crystal, symmetry, functional, remark, enthalpy of formation [eV atom⁻¹]
YScAl4, F-43m, PET-OMat-S (machine-learned potential), -, -0.51
ordered K0.5Na0.5F, R-3m, RPA@r2SCAN, -, -2.62
Al6P2AsSb3, P3m1, HSE06, -, -0.41
CdHgZnSe3, Cc, MACE-MPA-0 (machine-learned potential), -, -0.52
Ba2La2O2S3, C2/m, PBEsol, doubtful: it relaxed to a cell whose proportions differ from the given one's by over 8%, -2.59
CsSnSb, P3m1, PBEsol+D3, -, -0.37
RbSrBiBr6, P312, r2SCAN+D3(BJ), doubtful: it includes the strain energy of another functional's geometry, -1.82
Hf4PbGeAs6, I-42m, LAK, -, -0.46
CsCoO2, P4/nmm, r2SCAN+rVV10, not the ground state; doubtful: it relaxed to a cell whose proportions differ from the given one's by over 8%, -1.39
Nb2TiSiC4, P3m1, LAK, doubtful: it includes the strain energy of another functional's geometry, -0.10
RbMgAsBr6, P312, BEEF-vdW, -, -1.27
FePdP, P4/nmm, SevenNet-l3i5 (machine-learned potential), -, -0.60
V6Cr3Mo, Amm2, PET-OMat-S (machine-learned potential), -, -0.06
Ba2CaAl2As4, C2/m, PBEsol, -, -0.97
Cs2AlF5, P4/mmm, r2SCAN, -, -3.51
ordered Hg0.75Cd0.25S0.5Se0.5, Cmm2, WC, doubtful: it includes the strain energy of another functional's geometry, -0.27
ZrPt3S8, P-3m1, rVV10, -, -0.70
CdTlSbTe, R3m, PBEsol, -, -0.08
Sc2Hf2O5Se2, I4/mmm, vdW-DF-C09, doubtful: it includes the strain energy of another functional's geometry, -3.08
ScRhH6, R-3m, PBEsol, -, -0.32
CSi5, Imm2, HSE06, doubtful: it includes the strain energy of another functional's geometry, 0.14
MgMn2Hg2Te5, Imm2, MACE-MPA-0 (machine-learned potential), not the ground state, -0.32
BaPt3Ag2, P6/mmm, LDA, doubtful: it includes the strain energy of another functional's geometry, -0.35
PdPt3Sn4, Pm, revTPSS, doubtful: it includes the strain energy of another functional's geometry, -0.60
LiAgF2, R-3m, vdW-DF2, -, -2.31
GeTe3, P4/mmm, SCAN, -, 0.04
TiRh2Zn, P4/mmm, PBEsol, -, -0.74
TaHfWMo, F-43m, SCAN, doubtful: it includes the strain energy of another functional's geometry, 0.00
Mn2PdGe, P4/mmm, MS-B86bl, -, -0.28
NaBaAgVSe4, I-4, HSE06, -, -1.15
Mg4RhNi, I422, OFR2, -, -0.24
Be2Zr, P6/mmm, LAK, -, -0.21